## m-hafnia, osmium on the hafnium site, charge +3, spin 1/2, about C1 symmetry, nucleus: Os with 7 O at 1.83 to 2.16 Å, part of the defect and with the most spin
PBEsol on HSE06 geometries results
remark: transition-metal guests' couplings missed their lab check; the orbital term is left out, and may be large; the isotropic part lacks core polarization
Os-189 anisotropic HFCC b (A∥ = a + 2b): 72.7 MHz